Compound; Space group; System; Theory; Remark; Result; observed
potassium metal (K); Im-3m; -1% biaxial strain in the (001) plane; DFT (PBEsol); -; "near-Fermi-level density of states (DOS, window half-width ≈ 0.2 eV) 0.739 states/eV per atom; average Fermi velocity 8.283 10⁵ m/s; ħω_p (directional average) 4.232 eV; basal-plane Drude plasma energy ħω_p 4.235 eV; ħω_p,c 4.226 eV; mean ρ0 × λ over crystal directions 21.75 10⁻¹⁶ Ω m²"; unstrained K (Im-3m): plasma energy = 3.94 eV (from optical plasma edge, core polarisation neglected), plasma energy = 3.84 eV (300 K, extrapolated from infrared, Drude fit from infrared)
intermetallic Pt2CoIn; P4/mmm; -; hybrid DFT (HSE06); -; "near-Fermi-level density of states (DOS, window half-width ≈ 0.2 eV) 0.320 states/eV per atom; spin polarisation near the Fermi level -41.60 %; polycrystalline shear modulus in the Voigt-Reuss-Hill approximation 62.24 GPa; Hill-averaged Young's modulus 167.3 GPa; elastic stiffness c11 224.4 GPa; elastic stiffness c12 158.2 GPa"; -
intermetallic Ti4GaSn; P-6m2; -3% biaxial strain in the (11-20) plane; DFT (r2SCAN); -; "near-Fermi-level density of states (DOS, window half-width ≈ 0.2 eV) 0.887 states/eV per atom; strain energy per atom 25.16 meV/atom; ⟨σ∥⟩ (tension positive) -8.407 GPa"; -
VTa2NbC4; Cmmm; -; DFT (PBEsol); -; "near-Fermi-level density of states (DOS, window half-width ≈ 0.2 eV) 0.387 states/eV per atom; polycrystalline shear modulus in the Voigt-Reuss-Hill approximation 224.3 GPa; Hill-averaged Young's modulus 548.4 GPa; νH 0.223; polycrystalline P-wave velocity 7.567 km s⁻¹; transverse sound velocity vt of the polycrystalline aggregate 4.521 km s⁻¹"; -
TiNb2Si2; P4/mbm; -; SOGGA11; -; near-Fermi-level density of states (DOS, window half-width ≈ 0.2 eV) 0.293 states/eV per atom; -
HfIn2; P4/mmm; -; hybrid DFT (HSE06); -; "near-Fermi-level density of states (DOS, window half-width ≈ 0.2 eV) 0.589 states/eV per atom; average Fermi velocity 5.856 10⁵ m/s; polycrystalline shear modulus in the Voigt-Reuss-Hill approximation 26.32 GPa; Hill-averaged Young's modulus 70.64 GPa; elastic stiffness c11 116.6 GPa; elastic stiffness c12 28.02 GPa"; -
intermetallic MgPd2Al; Fm-3m; -; HSE03; -; "near-Fermi-level density of states (DOS, window half-width ≈ 0.2 eV) 0.320 states/eV per atom; average Fermi velocity 10.78 10⁵ m/s"; -
PdNi2AgSn2; Cmmm; +2.4% biaxial strain in the (100) plane, other dimensions held; AM05; -; "near-Fermi-level density of states (DOS, window half-width ≈ 0.2 eV) 0.530 states/eV per atom; strain energy per atom 15.55 meV/atom; ⟨σ∥⟩ (tension positive) 5.683 GPa"; -
intermetallic Ti3Pd5; P4/mmm; -0.8% biaxial strain in the (110) plane; hybrid DFT (HSE06); doubtful: the k-mesh, or the interpolation on it, may be too coarse; near-Fermi-level density of states (DOS, window half-width ≈ 0.2 eV) 0.403 states/eV per atom; -
Ir2PdSi2 (iridium palladium silicide); P4/mbm; -; DFT (PBEsol); -; "near-Fermi-level density of states (DOS, window half-width ≈ 0.2 eV) 0.335 states/eV per atom; polycrystalline shear modulus in the Voigt-Reuss-Hill approximation 78.95 GPa; Hill-averaged Young's modulus 215.1 GPa; elastic stiffness c11 351.2 GPa; elastic stiffness c12 255.3 GPa; elastic stiffness c13 153.8 GPa"; -
FeB-type titanium monosilicide; Pnma; +1% biaxial strain in the (001) plane, other dimensions held; BEEF-vdW; -; "near-Fermi-level density of states (DOS, window half-width ≈ 0.2 eV) 0.321 states/eV per atom; strain energy per atom 2.889 meV/atom; ⟨σ∥⟩ (tension positive) 3.427 GPa"; -
intermetallic InPdAu6; I4/mmm; -; LAK; -; near-Fermi-level density of states (DOS, window half-width ≈ 0.2 eV) 0.282 states/eV per atom; -
intermetallic Mg5Ti3; I4/mmm; -; vdW-DF2; -; near-Fermi-level density of states (DOS, window half-width ≈ 0.2 eV) 1.397 states/eV per atom; -
Sr2TiNbO6; I4/m; on the lattice of Sr2AlNbO6; MS1; -; near-Fermi-level density of states (DOS, window half-width ≈ 0.2 eV) 0.203 states/eV per atom; -
intermetallic Ti2Zn; P63/mmc; -; hybrid DFT (HSE06); doubtful: a missing or small moment may come from starting with too little spin, or none; "near-Fermi-level density of states (DOS, window half-width ≈ 0.2 eV) 1.120 states/eV per atom; polycrystalline shear modulus in the Voigt-Reuss-Hill approximation 47.81 GPa; Hill-averaged Young's modulus 126.7 GPa; elastic stiffness c11 184.1 GPa; elastic stiffness c12 132.9 GPa; elastic stiffness c13 55.40 GPa"; -
HfNiCuIn; F-43m; -3% biaxial strain in the (001) plane; HISS+SOC; -; "near-Fermi-level density of states (DOS, window half-width ≈ 0.2 eV) 0.275 states/eV per atom; average Fermi velocity 5.835 10⁵ m/s; strain energy per atom 16.47 meV/atom; ⟨σ∥⟩ (tension positive) -5.415 GPa"; -
MgLaNi2P2 (magnesium lanthanum nickel phosphide); P-3m1; -1.5% biaxial strain in the (11-20) plane; hybrid DFT (HSE06); -; "near-Fermi-level density of states (DOS, window half-width ≈ 0.2 eV) 0.315 states/eV per atom; strain energy per atom 5.567 meV/atom; ⟨σ∥⟩ (tension positive) -3.870 GPa"; -
C15 NbCr2; Fd-3m; -; DFT-LDA; -; near-Fermi-level density of states (DOS, window half-width ≈ 0.2 eV) 1.181 states/eV per atom; -
Nd2AuZnSi2 (neodymium gold zinc silicide); P-6m2; -; WC; -; "near-Fermi-level density of states (DOS, window half-width ≈ 0.2 eV) 5.188 states/eV per atom; spin polarisation near the Fermi level 96.37 %; largest single-site spin moment (m_max) 3.305 μB"; -
TiTe2; P63mc; +1.5% biaxial strain in the (0001) plane; LDA (VWN); -; near-Fermi-level density of states (DOS, window half-width ≈ 0.2 eV) 0.540 states/eV per atom; -
intermetallic Ti4ZnPd; Cmmm; -; OFR2; doubtful: the average over energy may be far from the value at the Fermi level itself, and can even change the other way; near-Fermi-level density of states (DOS, window half-width ≈ 0.2 eV) 0.588 states/eV per atom; -
VRu3; Pmm2; -; hybrid DFT (HSE06); -; "near-Fermi-level density of states (DOS, window half-width ≈ 0.2 eV) 0.691 states/eV per atom; average Fermi velocity 4.239 10⁵ m/s"; -
osmium monoboride (OsB); P-6m2; -; BLYP; -; "near-Fermi-level density of states (DOS, window half-width ≈ 0.2 eV) 0.298 states/eV per atom; average Fermi velocity 6.742 10⁵ m/s"; -
intermetallic V2PdCu; P4/mmm; -; hybrid DFT (HSE06); -; "near-Fermi-level density of states (DOS, window half-width ≈ 0.2 eV) 0.729 states/eV per atom; average Fermi velocity 3.860 10⁵ m/s"; -